Calculated properties

Within HSE06 hybrid DFT, the (100) surface of AuAg2In in I-4m2 (4.2 Å film) is found to have a workfunction of 4.23 eV.
Within HISS, the Au2 Co3 Ta2 (0001) surface in R-3m (6.6 Å thin film) (remark: doubtful) is found to have a workfunction of 4.82 eV.
the Au1 Mg6 Zn1 (100) surface in I4/mmm (6.8 Å thin film) was studied in vdW-DF-C09, where its workfunction equals 3.31 eV.
the Mo3 Ti1 (010) surface in Cmmm (4.5 Å thin film) was studied in r2SCAN+SOC, where its workfunction equals 4.57 eV.